Simulation summary

## orthorhombic AlGa₅N₄Sb₂ [Pmm2]
DFT (LDA) results
electronic density of states near the Fermi level (within about 0.4 eV): 0.143 states/eV per atom